Calculated properties

wolframite-type ferric niobate was studied in mBJ, where its highest spin magnetic moment among all atomic sites equals 4.160 Bohr magnetons. Within r2SCAN+SOC, V5W2 (R-3m) is found to have a near-Fermi-level density of states (DOS, window half-width ≈ 0.2 eV) of 1.210 states/eV per atom. Within WC, tetragonal Rh7Co (No. 139) is found to have a net spin moment of 0.00 μ_B/atom. Within r2SCAN, a two-dimensional structure of ScGeBiTe4 (ε_biax = +3% in plane) (remark: doubtful) is found to have a conduction band minimum below the vacuum level of 5.20 eV. trigonal CoNiCu (No. 156) was studied in PBEsol, where its theoretical bandgap equals 0.00 eV. Within HSE06+D3, C2H6Zn (P21/c) (remark: doubtful) is found to have a directional harmonic mean hole mass ⟨1/m_h*⟩⁻¹ of 1.940 mₑ. Within r2SCAN, rhombohedral MgCN2 (magnesium carbodiimide) (No. 166) is found to have a V/N of 10.9 Å³ per atom. A two-dimensional structure of PbFI was studied in evGW0@r2SCAN, where its theoretical direct band gap equals 4.632 eV. tetragonal Ti2ZnGa (No. 123) (+1.2% equibiaxial strain in (001)) was studied in r2SCAN, where its V/N equals 15.4 Å³ per atom. tetragonal Zr2CoZn (No. 123) was studied in rMS-RPBEl (remark: not the ground state; doubtful), where its ΔH_f equals -0.26 eV/atom. orthorhombic CaMgLa2O5 (No. 71) was studied in PBEsol+D3, where its theoretical direct band gap equals 2.878 eV. Within r2SCAN, tetragonal Ba2AgSbO6 (No. 87) (under uniaxial strain of +1.2% in the [001] direction) is found to have a V/N of 14.7 Å³ per atom. ε-Fe2N-type tungsten hemicarbide (under uniaxial strain of +0.8% in the [0001] direction) was studied in PBEsol, where its V/N equals 12.4 Å³ per atom. cubic CsRbNaYCl6 (No. 216) (-0.8% equibiaxial strain in (001)) was studied in PBEsol, where its crystallographic density D_x equals 3.059 g/cm3, its average nearest-neighbor distance equals 2.827 Å, its minimum first-shell distance around Rb equals 3.721 Å, its largest Rb–ligand distance in the first coordination shell equals 3.743 Å and its strain along the (001) plane normal equals 0.342 %. MnCo2Al5 (I4/mmm) was studied in PBEsol, where its net spin moment equals 0.23 μ_B/atom. Within LDA, monoclinic AsCl5 (arsenic(V) chloride) (No. 12) is found to have an electron effective mass of 0.63 mₑ.